{"formula": "gas-phase reaction BH2(OEt) → BH + EtOH", "xc": "transition-state theory on CCSD(T)//PBE0-D3(BJ)", "remark": "not checked against measurements; the saddle lies below the separated products", "log10 of the high-pressure rate constant in s⁻¹ (200 °C)": -36.9, "log10 of the high-pressure rate constant in s⁻¹ (300 °C)": -28.0, "log10 of the high-pressure rate constant in s⁻¹ (400 °C)": -21.8}
{"formula": "gas-phase reaction SiF3(OtBu) → SiF3(OH) + Me2C=CH2", "xc": "transition-state theory on CCSD(T)//PBE0-D3(BJ)", "remark": "not checked against measurements", "log10 of the high-pressure rate constant in s⁻¹ (200 °C)": -9.7, "log10 of the high-pressure rate constant in s⁻¹ (300 °C)": -5.5, "log10 of the high-pressure rate constant in s⁻¹ (400 °C)": -2.5}
{"formula": "gas-phase reaction BMe2(NHEt) → BHMe2 + HN=CHMe", "xc": "transition-state theory on CCSD(T)//PBE0-D3(BJ)", "remark": "not checked against measurements", "log10 of the high-pressure rate constant in s⁻¹ (200 °C)": -13.3, "log10 of the high-pressure rate constant in s⁻¹ (300 °C)": -8.7, "log10 of the high-pressure rate constant in s⁻¹ (400 °C)": -5.4}
{"formula": "gas-phase reaction SiH3F → SiH2 + HF", "xc": "transition-state theory on ωB97M-V//PBE0-D3(BJ)", "remark": "not checked against measurements", "log10 of the high-pressure rate constant in s⁻¹ (200 °C)": -25.8, "log10 of the high-pressure rate constant in s⁻¹ (300 °C)": -18.8, "log10 of the high-pressure rate constant in s⁻¹ (400 °C)": -13.8}